{"compound": "adsorbate-free Ni(111)", "system": "surface Ni atom (bonded to 9 Ni, and to Mo of the adsorbate; 0.2 Å below the adsorbate-free surface's top heavy atom) beside the adsorbed product of the step MoCl5 → MoCl4* + Cl*, areal coverage of 1.20 per square nanometer", "method": "r²SCAN on r²SCAN+rVV10 geometries", "remark": "the product may have lower forms", "Q_Bader of Ni (ground state) [e]": -0.19, "atoms-in-molecules (AIM) charge on Ni with the core vacancy present and its charge counted [e]": 0.01, "ground-state local spin moment of Ni [Bohr magnetons]": 0.51, "spin moment on the nickel atom in the core-hole final state [Bohr magnetons]": 0.05}
{"compound": "bare Cu(111)", "system": "Ni atom (bonded to 4 C, and to 3 Cu of the surface) of intact adsorbed Ni(CO)4, coverage 1.14 per nm²", "method": "r²SCAN on r²SCAN+rVV10 geometries", "Q_Bader of Ni (ground state) [e]": 0.44, "atoms-in-molecules (AIM) charge on Ni with the core vacancy present and its charge counted [e]": 0.54, "number of electrons gained by the adsorbate on core-hole formation from Bader analysis, which overestimates the charge transfer": 0.86}